DFT results

r2SCAN meta-GGA gives a (112)-oriented surface of Na6WSiS8 [I-4] (remark: may be polar) a surface energy of 0.3 J/m2.